DFT results

| Crystal | System | Functional | Remark | Initial-state Mg 2p binding-energy shift from the perfect crystal (mean over 9 atoms 2.9 Å from the defect's centre) [eV] | Initial-state Mg 2p binding-energy shift from the perfect crystal (mean over 6 atoms 4.2 Å from the defect's centre) [eV] |
|---|---|---|---|---|---|
| B1 MgO | Re substituting for Mg, defect charge of -1 | DFT (r2SCAN) | such values missed their lab check, which had only other elements; the frozen core may make Mg's shifts 10 to 20% too large | -0.35 | -0.47 |